{"formula": "the reaction RhCl(CO)2* → Rh(CO)2* + Cl* on Rh(100)", "xc": "harmonic transition-state theory on RPBE//rev-vdW-DF2", "remark": "it probably has a faster way to split", "log10(k1/s⁻¹), forward step, T = 200 °C": 10.9, "log10(k1/s⁻¹), forward step, T = 300 °C": 11.2, "log10(k1/s⁻¹), forward step, T = 400 °C": 11.3, "300 °C reverse rate constant per site at unit coverages, log10(k/s⁻¹)": 7.6, "log10 γ at 300 °C, γ = reaction probability per gas-surface collision": 0.0}
{"formula": "the reaction cyclo[CCCHCHCH]* → CCHCHCHC* on Al/Cu-terminated θ-CuAl2(101)", "xc": "harmonic transition-state theory on optB88-vdW//rev-vdW-DF2", "remark": "the same calculation in rev-vdW-DF2 missed its lab check on barriers", "log10(k1/s⁻¹), forward step, T = 200 °C": -2.4, "log10(k1/s⁻¹), forward step, T = 300 °C": 0.4, "log10(k1/s⁻¹), forward step, T = 400 °C": 2.4, "log₁₀ of the backward rate constant kb (s⁻¹) at 300 °C": 6.4}